When AgCrTiS4 [I2_12_12_1, no. 24] is calculated with r²SCAN, the shear modulus μ is 25.9 GPa, the E is 70.4 GPa, the Poisson's coefficient ν is 0.36, the crystallographic density Dx is 4.14 g/cm^3, the bulk modulus of elasticity is 84.9 GPa and the universal elastic anisotropy index is 0.38.

When Y2MgVO6 [C2/m, no. 12] is calculated with r²SCAN+U, the shear modulus μ is 76.5 GPa, the E is 198 GPa, the Poisson's coefficient ν is 0.29, the crystallographic density Dx is 5.19 g/cm^3, the bulk modulus of elasticity is 155 GPa and the universal elastic anisotropy index is 0.51.

When MnP-type PtGe [Pnma] is calculated with r²SCAN, the shear modulus μ is 63.0 GPa, the E is 167 GPa, the Poisson's coefficient ν is 0.33, the crystallographic density Dx is 13.5 g/cm^3, the bulk modulus of elasticity is 160 GPa and the universal elastic anisotropy index is 0.23.

When YVW2O8 [P2/c] is calculated with r²SCAN+U, the shear modulus μ is 65.7 GPa, the E is 175 GPa, the Poisson's coefficient ν is 0.33, the crystallographic density Dx is 7.40 g/cm^3, the bulk modulus of elasticity is 174 GPa and the universal elastic anisotropy index is 1.0.

When Sc2SeS [R3m] is calculated with r²SCAN, the shear modulus μ is 61.9 GPa, the E is 153 GPa, the Poisson's coefficient ν is 0.24, the crystallographic density Dx is 4.39 g/cm^3, the bulk modulus of elasticity is 97.0 GPa and the universal elastic anisotropy index is 0.18.

When MnPt3 [Cmmm] is calculated with r²SCAN, the shear modulus μ is 81.3 GPa, the E is 218 GPa, the Poisson's coefficient ν is 0.34, the crystallographic density Dx is 17.7 g/cm^3, the bulk modulus of elasticity is 226 GPa and the universal elastic anisotropy index is 0.44.

When Ti3Pt2Au [P4/mmm, no. 123] is calculated with r²SCAN, the shear modulus μ is 82.6 GPa, the E is 216 GPa, the Poisson's coefficient ν is 0.31, the crystallographic density Dx is 12.8 g/cm^3, the bulk modulus of elasticity is 187 GPa and the universal elastic anisotropy index is 0.68.

We ran r²SCAN on Fe3CoAs4 [Pm, no. 6] and found that its shear modulus μ is 81.4 GPa, its E is 190 GPa, its Poisson's coefficient ν is 0.16, its crystallographic density Dx is 7.87 g/cm^3, its bulk modulus of elasticity is 92.8 GPa and its universal elastic anisotropy index is 0.35.

We ran r²SCAN+rVV10 on AgInTeSe [Cc, no. 9] and found that its shear modulus μ is 13.2 GPa, its E is 36.3 GPa, its Poisson's coefficient ν is 0.38, its crystallographic density Dx is 5.86 g/cm^3, its bulk modulus of elasticity is 48.6 GPa and its universal elastic anisotropy index is 1.1.

When Nb2MnGa3 [R-3m, no. 166] is calculated with r²SCAN, the shear modulus μ is 102 GPa, the E is 250 GPa, the Poisson's coefficient ν is 0.23, the crystallographic density Dx is 8.18 g/cm^3, the bulk modulus of elasticity is 155 GPa and the universal elastic anisotropy index is 0.03.

When Nb4AuC2S [P-6m2, no. 187] is calculated with r²SCAN, the shear modulus μ is 97.4 GPa, the E is 252 GPa, the Poisson's coefficient ν is 0.29, the crystallographic density Dx is 9.02 g/cm^3, the bulk modulus of elasticity is 202 GPa and the universal elastic anisotropy index is 0.22.

When Zn2InGaO5 [P6_3/mmc, no. 194] is calculated with r²SCAN, the shear modulus μ is 56.8 GPa, the E is 154 GPa, the Poisson's coefficient ν is 0.35, the crystallographic density Dx is 6.22 g/cm^3, the bulk modulus of elasticity is 173 GPa and the universal elastic anisotropy index is 0.09.

We ran r²SCAN on Sr3Mg3In8 [Immm, no. 71] and found that its shear modulus μ is 25.4 GPa, its E is 63.1 GPa, its Poisson's coefficient ν is 0.24, its crystallographic density Dx is 5.43 g/cm^3, its bulk modulus of elasticity is 40.9 GPa and its universal elastic anisotropy index is 0.40.

When Ni3Ir [I4/mmm] is calculated with r²SCAN, the shear modulus μ is 109 GPa, the E is 285 GPa, the Poisson's coefficient ν is 0.30, the crystallographic density Dx is 13.2 g/cm^3, the bulk modulus of elasticity is 243 GPa and the universal elastic anisotropy index is 0.90.

We ran r²SCAN on Sc3Ir2Pt [P4/mmm, no. 123] and found that its shear modulus μ is 66.2 GPa, its E is 176 GPa, its Poisson's coefficient ν is 0.33, its crystallographic density Dx is 11.7 g/cm^3, its bulk modulus of elasticity is 169 GPa and its universal elastic anisotropy index is 0.28.

When RhZn2In [I-4m2, no. 119] is calculated with r²SCAN, the shear modulus μ is 52.5 GPa, the E is 139 GPa, the Poisson's coefficient ν is 0.33, the crystallographic density Dx is 9.45 g/cm^3, the bulk modulus of elasticity is 134 GPa and the universal elastic anisotropy index is 1.9.